Simulation summary

crystal  space group  method  result
monoclinic C14H12F2MnO6  P21/c, #14  r2SCAN+rVV10  NN H–O separation 0.98 Å; NN H–C separation 1.08 Å; NN C–O separation 1.26 Å; NN C–F separation 1.35 Å; C–C nearest-neighbor distance 1.38 Å; NN Mn–O separation 2.13 Å
tetragonal Co9 Eu1 Si2  I41/amd, #141  r2SCAN  Co–Co nearest-neighbor distance 2.35 Å; NN Co–Si separation 2.35 Å; NN Eu–Co separation 3.06 Å